| Formula | Symmetry | System | Theory | Work function φ [eV] |
|---|---|---|---|---|
| hexagonal GaCo3Ge2(0001) | P6/mmm | terminated by a half layer of Ge over Co3Ga | r2SCAN | 4.9 |
| TaW3 | Immm | (101) surface, ending in W over Ta | r2SCAN | 3.9 |
| hexagonal InIrTb(10-10) | P-62m | terminated by Tb over Ir | r2SCAN | 3.2 |
| monoclinic V5MnO12(110) | C2 | terminated by O (out of VO2) over V, a half layer of O and O | r2SCAN | 6.1 |
| hexagonal Ni7B3(10-11) | P63mc | terminated by B over 3 Ni and 2 Ni | r2SCAN | 4.9 |
| NiAs-type IrSb(10-11) | - | terminated by a half layer of Ir over Sb | r2SCAN | 4.5 |
| orthorhombic YB2C(010) | Pbam | terminated by B over B and C | r2SCAN | 4.0 |
| monoclinic Ir3NiO6(001) | P2/m | terminated by 2 O over NiIr | r2SCAN | 6.6 |
| tetragonal Ga6AgSr(001) | P4/mmm | terminated by a half layer of Sr over Ga | r2SCAN | 3.1 |
| D03 GaFe3(111) | - | terminated by a half layer of Fe over Fe and Fe | r2SCAN | 3.9 |
| cubic ScB12(111) | - | terminated by 3 B over Sc | r2SCAN | 5.2 |
| stannite SnCoCu2Se4(112) | - | terminated by 2.5 Se (out of 3 Se) over Se | r2SCAN | 5.8 |
| tetragonal InCa(101) | I4/mmm | terminated by Ca over Ca and 2 In | r2SCAN | 3.2 |
| hexagonal Nb4FeS8(10-11) | P63/mmc | terminated by a half layer of S over a half layer of Fe, a half layer of S, 2 S and 4 Nb | r2SCAN | 5.1 |
| trigonal CuPd3Mg2(0001) | P-3m1 | terminated by a half layer of Pd over Mg | r2SCAN | 3.8 |
| tetragonal Ga2PtLaGe(001) | I4mm | terminated by Pt over 2 Ga | r2SCAN | 4.8 |
| monoclinic In4Cu2Ba14N7(012) | P2/m | terminated by BaCuN2 over Ba | r2SCAN+rVV10 | 2.1 |
| tetragonal GaMoTaTi(001) | P4mm | terminated by Ga over Ta | r2SCAN | 4.2 |
| tetragonal Ag2Mg4Sr(110) | P42/mnm | terminated by 2 Mg over Mg2Ag | r2SCAN | 3.4 |
| monoclinic Ga4Pt2Sc3(001) | C2/m | terminated by Ga over Sc | r2SCAN | 3.9 |
| PtMn3N antiperovskite(111) | - | terminated by Mn3Pt over N | r2SCAN | 4.3 |
| hexagonal TaInSe2(10-11) | P-6m2 | terminated by a half layer of Se over Se and Ta | r2SCAN | 5.0 |
| cubic InHf3B(111) | Pm-3m | terminated by a half layer of B over Hf3In | r2SCAN | 4.7 |
| Y2Sc3Rh2 | C2/m | (100) surface, ending in Sc over YRh | r2SCAN | 3.1 |
| hexagonal ErLiGe(10-10) | P-62m | terminated by Li over Ge | r2SCAN | 3.3 |
| trigonal Ti10Si7(10-10) | P-31m | terminated by 2 Si over 2 Ti | r2SCAN | 4.7 |
| LaNiIn | P-62m | (10-10) surface, ending in La over Ni | r2SCAN | 2.8 |
| orthorhombic In6Ni3La(001) | Pmmn | terminated by a half layer of La over 2 In | r2SCAN | 3.4 |
| hexagonal GaMgCe(0001) | P-62m | terminated by Mg3Ga2 over Ce3Ga | r2SCAN | 3.7 |
| Sc8Ru2Ga | Imm2 | (010) surface, ending in half a plane of Sc2Ga over Sc | r2SCAN | 3.1 |
| tetragonal SnCuAg2Se4(110) | I-4 | terminated by a half layer of Se over AgCuSe2 | r2SCAN+rVV10 | 5.5 |
| WAl4 | Cm | (010) surface, ending in Al over 2 Al | r2SCAN | 3.9 |